Simulation summary

Formula, Symmetry, System, Method, Remark, Result
α-AlF3(01-12) at its fivefold-coordinated site, -, "ligand transfer F* + SiCl3(CH3) → Cl* + SiFCl2(CH3), which hands Cl to a top Al atom (originally bonded to 5 F), 1.92 nm² surface cell", rev-vdW-DF2//r2SCAN+rVV10, r2SCAN+rVV10 missed its lab check on barriers; a more strongly bound state lies off this path; the ligand ends on another atom, overall activation barrier including product desorption (maximum energy increase from any state to a subsequent one) 0.56 eV
N/H anion-site codoped P21/c monoclinic HfO2 at 1.56% and 1.56% of anion sites respectively, -, unstrained Hf32O62NH supercell, DFT-r2SCAN, not checked against measurements, orientationally averaged ε∞ 4.60
amorphous In-Ga-Zn oxide (In:Ga:Zn = 1:3:6), -, "Zn atom (bonded to 4 O; 2.71 Å from the defect) at an O vacancy (charge +2; the missing O was bonded to 1 Ga and 2 Zn; nearest metals Zn at 1.8 Å, Ga at 2.4 Å, Zn at 2.5 Å, Zn at 2.7 Å and Ga at 2.8 Å)", HSE06 on r2SCAN geometries, such values missed their lab check; a learned potential made the glass; includes a lasting rearrangement of the glass, ⁶⁷Zn NMR quadrupolar coupling parameter C_Q 38.3 MHz
a shorted capacitor of tetragonal (P4mm) PbTiO3 (001) between Al(001) electrodes, -, "16 cation planes thick, ending in TiO2 below and PbO above, fcc Al strained to fit the film, abrupt single-domain model, polarized toward the top interface", r2SCAN+rVV10, "not checked against measurements; carriers spilled into the film in r2SCAN+rVV10, so barriers and fields reflect a pinned band edge, not the interface", "out-of-plane polarization of the mid-film structure, evaluated at zero field 98.4 μC/cm²; D at the film center 99.4 μC/cm²"
(CH3)2NNH2* dissociation to N(CH3)2* + NH2* on Rh(111) with 1.9 acac/nm² preadsorbed, -, "1.57 nm² cell, acac: acetylacetonate", harmonic transition-state theory on rev-vdW-DF2, "this method missed its lab check on clean surfaces' barriers; any barrier to entering the layer is left out; may be too fast, as any rise to the separated fragments isn't counted", "log10 of the reactive sticking probability at 300 °C, assuming no blocking by the layer 0.0"
m-phase HfO2(001) on an amorphous SiO2 layer, -, O atom (bonded to 1 Si at 1.62 Å and 2 Hf at 2.08 to 2.52 Å; 2.8 Å from the defect's centre; 0.2 Å into the monoclinic HfO2 from the interface) at an O vacancy (charge -1; spin moment 1 μB; 0.6 Å into the amorphous SiO2 from the interface) in a stack, HSE06 ΔSCF, atoms' shifts narrowly missed their lab check; one small model of the interface; the mean of any spin-split line, O 1s core-level shift (CLS) referenced to the mean binding energy within the m-HfO2 in the absence of the defect 0.00 eV
amorphous In-Ga-Zn-O (In:Ga:Zn = 3:1:1), -, "O atom (bonded to 3 In and 1 Ga at 1.89 to 2.40 Å), defect-free, melt-quenched sample 6", DFT-r2SCAN, such values missed their lab check; a learned potential made the glass, ¹⁷O quadrupolar coupling constant C_Q -3.15 MHz; η (EFG) 0.76
first transition state in the aqueous cleavage of the Si-O bond of SiF3-OSn(OH)3 (a cluster model of a silicate of Sn) by acid hydrolysis with H3O⁺, -, "3 further explicit waters, etchant at 1 mol/L, associative path; at this point: Si-O forms and H transfer", B3LYP-D4/C-PCM, -, distance between the central Si and the leaving O 1.628 Å; magnitude of the imaginary wavenumber 615 cm-1; forming Si–O bond distance 1.854 Å; entering group–reaction centre–leaving group angle 91 degrees
a-In-Zn-O (cation ratio In:Zn = 5:1), -, nearest metal to an H on metal at an O vacancy holding two H (charge +2), HSE06 on r2SCAN geometries, "such values missed their lab check, which had only other elements; a learned potential made the glass; some sites include a lasting rearrangement of the glass", "mean abs(C_Q) of ¹¹⁵In over 4 sites where the atom is In 179 MHz; lower end of the range of ¹¹⁵In C_Q magnitudes at 4 indium sites 125 MHz; max. absolute ¹¹⁵In QCC (C_Q, 4 In sites) 290 MHz; 1σ spread in the magnitude of C_Q(¹¹⁵In) across 4 In sites 76 MHz"
wurtzite ZnO with Be on 25% of the cation sites, -, "(0001) film at +3% biaxial strain, one quasi-random Zn36Be12O48 cell, uniform polarization reversal through the layered hexagonal structure", DFT (LDA), the same calculation in r2SCAN+rVV10 missed its lab check; real films switch at far lower fields, "intrinsic Ec from the steepest slope of the path (forward) 24.7 MV/cm; Ec (intrinsic, max. path slope, backward) 26.1 MV/cm"
diamond (carbon), -, "substitutional beryllium complexed with substitutional magnesium (Be_C–Mg_C), charge +1, spin 1/2, about Cs symmetry, nucleus: Be with 6 C at 1.64 to 1.88 Å and 1 Mg at 1.91 Å, part of the defect, 3.51 Å from the atom with the most spin", PBEsol on HSE06 geometries, -, A_iso(⁹Be) 0.37 MHz; dipolar hyperfine coupling constant T of ⁹Be (A∥ = a_iso + 2T) 0.29 MHz; ⁹Be quadrupole coupling constant 1.60 MHz; spin-up minus spin-down electron count in the atom's Voronoi cell 0.004 electrons
In2O3 in the amorphous state, -, "In atom (bonded to 6 O; 2.69 Å from the defect) at interstitial H (charge -1; as a hydroxyl; nearest metals In at 2.6 Å, In at 2.7 Å, In at 2.8 Å, In at 3.5 Å and In at 3.6 Å)", LAK on r2SCAN geometries, "such values missed their lab check, which had only other elements; a learned potential made the glass; the structure isn't a minimum in HSE06; it may ionize in a larger cell; metals trap two of the electrons, and in HSE06 such forms are almost never as stable as charge +1; includes a lasting rearrangement of the glass; the sign means little, as η is near 1", nuclear quadrupole interaction constant C_Q(¹¹⁵In) 153 MHz
wurtzite gallium nitride, P6_3mc, "fluorine atom occupying a nitrogen lattice site complexed with a sulfur atom occupying a nitrogen lattice site (F_N–S_N), spin magnetic moments of 1 and 0 μB in charge states +2 and +1, respectively", DFT-HSE06, one charge is never the lowest (negative U); the pair isn't bound at some charges, mass-weighted lattice relaxation ΔQ between the +2 and +1 charge states 3.58 amu^½ Å; ΔR_max between charge states +2 and +1 0.46 Å
gaseous Mo(tBu)Cl5, -, name: (tert-butyl)pentachloromolybdenum, binary-encounter-Bethe (BEB) theory on G0W0 levels//ωB97X-D3(BJ), not checked against measurements, maximum total electron ionization cross section σ_max 34.9 Å²; electron impact energy at maximum σ_ion 69 eV
monoclinic HfO2(010) film contacted on both sides by Pt(111), -, O atom (bonded to 1 Si at 1.75 Å and 3 Hf at 2.17 to 2.35 Å; bonded to the added Si; 4.1 Å into the monoclinic HfO2(010) from the electrode's outer plane) at Si on Hf's site (3.2 Å into the monoclinic HfO2(010) from the electrode's outer plane) in a stack, LAK ΔSCF on r2SCAN geometries, atoms' shifts narrowly missed their lab check; one small model of the interface; atoms move off their sites; the oxide's binding energies are probably too high, "O 1s core-electron binding energy (CEBE) from the Fermi level, with one-line calibration to experiment 531.35 eV"
H-covered Si(111) with one adatom bound to each topmost Si, -, "etch step (*Si)3Si(OH) + H2O(g) + NH3(g) → (*Si)2Si(OH)2 + *SiH + NH3(g) (H2O breaking the Si-Si back bond, with NH3 as the proton's relay), 1.15 nm² surface cell", HSE06-D3(BJ)//r2SCAN+rVV10, "its k-points omit Γ, so the gap may be too wide; the saddle covers only part of the step", calculated transition-state bandgap of the thin slab with surface states 1.83 eV
monoclinic hafnium oxide, P2_1/c, "nitrogen atom occupying an oxygen lattice site complexed with a nitrogen atom occupying an oxygen lattice site (N_O–N_O), first O site 4-coordinate by Hf, mean 2.20 Å, second O site 4-coordinate by Hf, mean 2.20 Å, spin-only moments 1 μB (charge -1) and 0 μB (charge -2), charge -2 in a higher-lying local minimum", DD-r2SCAN, "one charge is never the lowest (negative U); the pair isn't bound at some charges; such barriers missed their lab check, and real ones can be far lower", "classical electron trapping barrier from configuration-coordinate potential energy curves, defect charge -1 before capture 1.58 eV; Marcus barrier height for electron trapping at the defect with charge -1 1.99 eV"
pristine AlAs(110), -, "reaction SbH3(g) → SbH2* + H* (dissociative adsorption; SbH2 goes to the Al atom and H to the As atom) at two bonded surface atoms (bare Al and bare As), 1.36 nm² supercell", transition-state theory on RPBE//r2SCAN+rVV10, r2SCAN+rVV10 missed its lab check on barriers, lg(r/s⁻¹) per vacant site for reaction from the gas phase at 400 °C and 1 Torr -2.6; lg(r/s⁻¹) per vacant site for reaction from the gas phase at 550 °C and 1 Torr -1.6; lg(r/s⁻¹) per vacant site for reaction from the gas phase at 700 °C and 1 Torr -0.9
a-In-Zn-O (cation ratio In:Zn = 1:1), -, "O atom (neighbours Zn at 2.02 Å (which has 4 O), In at 2.12 Å (5 O), In at 2.16 Å (5 O), Zn at 2.26 Å (4 O); 1.61 Å from the defect) at an O vacancy (charge +2; the missing O was bonded to 2 In and 2 Zn; nearest metals Zn at 2.1 Å, Zn at 2.2 Å, In at 2.3 Å, In at 2.8 Å and In at 3.3 Å)", DFT-r2SCAN, "not checked against measurements; a learned potential made the glass; without the cell's charged background, about 0.2 eV higher per unit of positive charge; with the core hole its sign may differ", "O 1s binding energy shift without final-state effects, relative to the O average in the defect-free film 1.10 eV; initial-state O 1s core-level binding energy shift relative to the same atom in the defect-free structure 1.06 eV"
aqueous [Au(C2H3O2)(OH)(H2O)2]⁺, -, "square planar, singlet, ligand bound by 1 carboxyl O; ligand, in any protonation state: acetate", B3LYP-D4/C-PCM with 12 explicit outer waters, -, average Au–O(carboxyl) bond length 2.004 Å; average Au–OH bond length 1.972 Å; mean Au–O(water) bond distance 2.028 Å; number of solute–outer water hydrogen bonds with the solute as donor 4; H-bond count with outer waters (solute as acceptor) 3
In at the Σ19 (116)[1-10] symmetric tilt grain boundary in bcc Mo, -, "substituting on the most compressed Mo site, one solute atom per 0.61 nm²", DFT-r2SCAN, this method missed its lab check, segregation energy from substitutional solution in bulk molybdenum (negative when the solute is bound) -0.23 eV
2H-aluminum nitride, -, "sulfur atom occupying a nitrogen lattice site complexed with the nitrogen vacancy (S_N–V_N), charge +1, spin 1/2, about C1 symmetry, nucleus: Al with 3 N at 1.87 to 1.89 Å, 3.12 Å from the atom with the most spin", PBEsol on HSE06 geometries, -, ²⁷Al CQ 10.7 MHz; spin-up minus spin-down electron count in the atom's Voronoi cell 0.147 electrons
the reactant complex of the gas-phase ligand exchange Ni(tmeda)Cl2 + SiH3N(CH3)2 → Ni(N(CH3)2)(tmeda)Cl + SiH3Cl, -, triplet; tmeda: tetramethylethylenediamine, PBE0-D3(BJ)//ωB97X-D3(BJ), not checked against measurements, ΔH(298 K) relative to separated reactants -37.2 kJ/mol
α-cristobalite SiO2(101) slab with 4.9 single Si–OH groups per square nanometer of surface, -, "reaction O-H* + SiCl4 + NMe3 → O-SiCl3* + NMe3·HCl (first ligand exchange), 1.63 nm² supercell", RPBE//r2SCAN+rVV10, r2SCAN+rVV10 missed its lab check on barriers; a lower path may exist, "E(TS) − E(adsorbed reactants) 1.30 eV; transition state energy ETS referenced to the non-interacting reactants 1.24 eV; reverse barrier from the adsorbed products 2.27 eV; overall Ea (max. rise from any state to a later state, incl. desorption) 1.30 eV"